First-principles data

An O atom (neighbours In at 2.09 Å (which has 4 O), In at 2.16 Å (6 O), In at 2.17 Å (6 O), In at 2.39 Å (6 O)) in amorphous InGaZnO4 (cooled at 3 K/ps) (defect-free, quenched sample 3, 1 eV broadening, energy scale calibrated to ZnO's measured peak) was studied in r²SCAN with half a core hole (remark: not checked against measurements; a learned potential made the glass), where its peak absorption cross section at the oxygen K edge (1st peak out of 3) equals 0.91 Mb, its O K-edge absorption cross section at the 2nd of 3 peaks equals 1.10 Mb and its maximum cross-section of the 3rd of 3 peaks in the O K-edge absorption spectrum equals 0.44 Mb.
An O atom (neighbours Zn at 1.97 Å (which has 4 O), In at 2.10 Å (6 O), In at 2.25 Å (6 O), In at 2.60 Å (6 O)) in amorphous oxide with a metal composition of In:Ga:Zn = 3:1:2 (defect-free, quenched sample 3, 1 eV broadening, energy scale calibrated to ZnO's measured peak) was studied in r²SCAN with half a core hole (remark: not checked against measurements; a learned potential made the glass), where its peak absorption cross section at the oxygen K edge (1st peak out of 3) equals 1.11 Mb, its O K-edge absorption cross section at the 2nd of 3 peaks equals 1.03 Mb and its maximum cross-section of the 3rd of 3 peaks in the O K-edge absorption spectrum equals 0.41 Mb.
Within r²SCAN with a full core hole, an O atom (neighbours Ga at 1.88 Å (which has 4 O), In at 2.06 Å (6 O), In at 2.10 Å (5 O)) in amorphous In-Ga-O with In:Ga = 3:1 (defect-free, quenched sample 4, 1 eV broadening, energy scale calibrated to ZnO's measured peak) (remark: not checked against measurements; a learned potential made the glass) is found to have a peak absorption cross section at the oxygen K edge (1st peak out of 2) of 1.04 Mb and an O K-edge absorption cross section at the 2nd of 2 peaks of 0.83 Mb.
Within LAK with a full core hole on r²SCAN geometries, an O atom (neighbours Zn at 1.98 Å (which has 4 O), Zn at 2.01 Å (3 O), Zn at 2.03 Å (4 O), In at 2.09 Å (4 O)) in amorphous oxide with a metal composition of In:Ga:Zn = 1:3:6 (defect-free, quenched sample 1, 1 eV broadening, energy scale calibrated to ZnO's measured peak) (remark: not checked against measurements; a learned potential made the glass) is found to have a peak absorption cross section at the oxygen K edge (1st peak out of 4) of 0.88 Mb, an O K-edge absorption cross section at the 2nd of 4 peaks of 1.14 Mb, a maximum cross-section of the 3rd of 4 peaks in the O K-edge absorption spectrum of 0.37 Mb and an absolute height of the 4th of 4 oxygen K-edge XAS peaks of 0.34 Mb.
An O atom (of a hydroxyl; neighbours Ga at 1.94 Å (which has 4 O), Zn at 2.06 Å (4 O); H at 0.972 Å; 0.97 Å from the defect) at interstitial H (charge +1; as a hydroxyl; nearest metals Ga at 2.4 Å, Zn at 2.7 Å, Zn at 2.8 Å, Zn at 2.9 Å and Ga at 3.0 Å) in amorphous oxide with a metal composition of In:Ga:Zn = 3:1:1 (1 eV broadening, energy scale calibrated to ZnO's measured peak) was studied in LAK with a full core hole on r²SCAN geometries (remark: not checked against measurements; a learned potential made the glass), where its peak absorption cross section at the oxygen K edge (1st peak out of 3) equals 1.31 Mb, its O K-edge absorption cross section at the 2nd of 3 peaks equals 1.30 Mb and its maximum cross-section of the 3rd of 3 peaks in the O K-edge absorption spectrum equals 0.54 Mb.
Within r²SCAN with a full core hole, an O atom (neighbours Ga at 1.83 Å (which has 4 O), Ga at 1.91 Å (5 O), Ga at 1.94 Å (5 O)) in amorphous Ga2O3 (a-Ga2O3) (defect-free, quenched sample 3, 1 eV broadening, energy scale calibrated to ZnO's measured peak) (remark: not checked against measurements; a learned potential made the glass) is found to have a peak absorption cross section at the oxygen K edge (1st peak out of 3) of 1.33 Mb, an O K-edge absorption cross section at the 2nd of 3 peaks of 0.72 Mb and a maximum cross-section of the 3rd of 3 peaks in the O K-edge absorption spectrum of 0.85 Mb.
An O atom (neighbours Ga at 1.85 Å (which has 4 O), Zn at 1.90 Å (4 O), Zn at 1.97 Å (5 O)) in amorphous oxide with a metal composition of In:Ga:Zn = 1:2:1 (defect-free, quenched sample 3, 1 eV broadening, energy scale calibrated to ZnO's measured peak) was studied in r²SCAN with a full core hole (remark: not checked against measurements; a learned potential made the glass), where its peak absorption cross section at the oxygen K edge (1st peak out of 2) equals 1.26 Mb and its O K-edge absorption cross section at the 2nd of 2 peaks equals 0.58 Mb.
An O atom (neighbours In at 2.07 Å (which has 5 O), In at 2.12 Å (5 O), In at 2.16 Å (5 O); 2.6 Å from the defect) at an O vacancy (charge +2; the missing O was bonded to 3 In and 1 Zn; nearest metals Zn at 2.3 Å, In at 2.3 Å, In at 2.4 Å, In at 2.7 Å and Zn at 3.1 Å) in amorphous In-Ga-Zn oxide (In:Ga:Zn = 10:1:1) (1 eV broadening, energy scale calibrated to ZnO's measured peak) was studied in LAK with a full core hole on r²SCAN geometries (remark: not checked against measurements; a learned potential made the glass), where its peak absorption cross section at the oxygen K edge (1st peak out of 2) equals 1.10 Mb and its O K-edge absorption cross section at the 2nd of 2 peaks equals 0.64 Mb.
An O atom (neighbours Ga at 1.88 Å (which has 5 O), Zn at 1.91 Å (4 O), Ga at 2.00 Å (5 O), In at 2.19 Å (6 O)) in amorphous oxide with a metal composition of In:Ga:Zn = 1:3:2 (defect-free, quenched sample 3, 1 eV broadening, energy scale calibrated to ZnO's measured peak) was studied in r²SCAN with half a core hole (remark: not checked against measurements; a learned potential made the glass), where its peak absorption cross section at the oxygen K edge (1st peak out of 3) equals 1.10 Mb, its O K-edge absorption cross section at the 2nd of 3 peaks equals 1.14 Mb and its maximum cross-section of the 3rd of 3 peaks in the O K-edge absorption spectrum equals 1.12 Mb.
Within r²SCAN with half a core hole, the mean spectrum of 8 random O atoms in amorphous In-Ga-Zn oxide (In:Ga:Zn = 2:1:1) (defect-free, quenched sample 2, 1 eV broadening, energy scale calibrated to ZnO's measured peak) (remark: not checked against measurements; a learned potential made the glass) is found to have a peak absorption cross section at the oxygen K edge (1st peak out of 2) of 0.86 Mb and an O K-edge absorption cross section at the 2nd of 2 peaks of 0.91 Mb.
An O atom (neighbours In at 2.08 Å (which has 5 O), In at 2.11 Å (5 O), In at 2.19 Å (6 O)) in amorphous In2O3 (a-In2O3) (defect-free, quenched sample 2, 1 eV broadening, energy scale calibrated to ZnO's measured peak) was studied in r²SCAN with a full core hole (remark: not checked against measurements; a learned potential made the glass), where its peak absorption cross section at the oxygen K edge (1st peak out of 5) equals 0.92 Mb, its O K-edge absorption cross section at the 2nd of 5 peaks equals 0.70 Mb, its maximum cross-section of the 3rd of 5 peaks in the O K-edge absorption spectrum equals 0.61 Mb, its absolute height of the 4th of 5 oxygen K-edge XAS peaks equals 0.40 Mb and its absolute height of the 5th of 5 oxygen K-edge XAS peaks equals 0.42 Mb.
An O atom (neighbours Zn at 1.88 Å (which has 3 O), Zn at 1.94 Å (4 O), In at 2.03 Å (6 O); 3.02 Å from the defect) at an O vacancy (charge 0; the missing O was bonded to 1 In and 3 Zn; nearest metals Zn at 1.5 Å, Zn at 1.6 Å, In at 2.0 Å, Zn at 3.1 Å and Ga at 3.6 Å) in amorphous oxide with a metal composition of In:Ga:Zn = 2:1:2 (1 eV broadening, energy scale calibrated to ZnO's measured peak) was studied in r²SCAN with a full core hole (remark: not checked against measurements; a learned potential made the glass), where its peak absorption cross section at the oxygen K edge (1st peak out of 3) equals 0.92 Mb, its O K-edge absorption cross section at the 2nd of 3 peaks equals 0.77 Mb and its maximum cross-section of the 3rd of 3 peaks in the O K-edge absorption spectrum equals 0.38 Mb.
Within r²SCAN with a full core hole, an O atom (neighbours In at 2.07 Å (which has 5 O), In at 2.09 Å (6 O), In at 2.20 Å (6 O); 3.6 Å from the defect) at an O vacancy (charge 0; the missing O was bonded to 2 In, 1 Ga and 1 Zn; nearest metals In at 1.6 Å, In at 2.0 Å, Zn at 2.5 Å, Ga at 2.8 Å and Zn at 3.6 Å) in amorphous oxide with a metal composition of In:Ga:Zn = 5:1:3 (1 eV broadening, energy scale calibrated to ZnO's measured peak) (remark: not checked against measurements; a learned potential made the glass) is found to have a peak absorption cross section at the oxygen K edge (1st peak out of 3) of 0.97 Mb, an O K-edge absorption cross section at the 2nd of 3 peaks of 0.77 Mb and a maximum cross-section of the 3rd of 3 peaks in the O K-edge absorption spectrum of 0.31 Mb.
An O atom (neighbours Ga at 1.90 Å (which has 4 O), Ga at 1.96 Å (4 O), In at 2.27 Å (5 O), In at 2.32 Å (5 O); 2.5 Å from the defect) at an O vacancy (charge +2; the missing O was bonded to 1 In and 2 Ga; nearest metals In at 2.1 Å, Ga at 2.2 Å, Ga at 2.3 Å, Ga at 2.7 Å and Ga at 3.2 Å) in amorphous In-Ga-O with In:Ga = 1:1 (1 eV broadening, energy scale calibrated to ZnO's measured peak) was studied in LAK with a full core hole on r²SCAN geometries (remark: not checked against measurements; a learned potential made the glass; includes a lasting rearrangement of the glass), where its peak absorption cross section at the oxygen K edge (1st peak out of 2) equals 1.13 Mb and its O K-edge absorption cross section at the 2nd of 2 peaks equals 0.82 Mb.